{"formula": "Ta2NbSb", "sg": "P42/mmc", "case": "neutral Sb vacancy, 32-atom cell", "xc": "r²SCAN", "mean outward NN displacement Δr around the defect [angstrom]": -0.032, "largest atomic shift in the host crystal [angstrom]": 0.051}
{"formula": "Cd6SSe2Te3", "sg": "Cm", "case": "neutral Cd vacancy (site 6 of 6), 36-atom cell", "xc": "r²SCAN", "mean outward NN displacement Δr around the defect [angstrom]": -0.167, "largest atomic shift in the host crystal [angstrom]": 0.393}
{"formula": "NbW3MoC5", "sg": "P3m1", "case": "neutral Mo vacancy, 40-atom cell", "xc": "r²SCAN", "mean outward NN displacement Δr around the defect [angstrom]": 0.114, "largest atomic shift in the host crystal [angstrom]": 0.146}
{"formula": "Ti4GaC2", "sg": "Cmcm", "case": "neutral Ti vacancy (4-fold site), 42-atom cell", "xc": "r²SCAN", "mean outward NN displacement Δr around the defect [angstrom]": 0.139, "largest atomic shift in the host crystal [angstrom]": 0.140}
{"formula": "TiPd2Zn3", "sg": "P4mm", "case": "neutral Pd vacancy (next to 4 Pd, 1 Ti and 9 Zn), 24-atom cell", "xc": "r²SCAN", "mean outward NN displacement Δr around the defect [angstrom]": -0.058, "largest atomic shift in the host crystal [angstrom]": 0.186}
{"formula": "Sr3YPt8", "sg": "Cm", "case": "neutral Pt vacancy (site 1 of 4), 36-atom cell", "xc": "r²SCAN", "mean outward NN displacement Δr around the defect [angstrom]": -0.013, "largest atomic shift in the host crystal [angstrom]": 0.164}
{"formula": "PtCuAl6", "sg": "P4/mmm", "case": "neutral Cu vacancy, 32-atom cell", "xc": "r²SCAN", "mean outward NN displacement Δr around the defect [angstrom]": -0.029, "largest atomic shift in the host crystal [angstrom]": 0.105}
{"formula": "Ta2NbWS8", "sg": "Pmm2", "case": "neutral Ta vacancy (site 2 of 2), 24-atom cell", "xc": "r²SCAN+D3(BJ)", "mean outward NN displacement Δr around the defect [angstrom]": 0.055, "largest atomic shift in the host crystal [angstrom]": 0.096}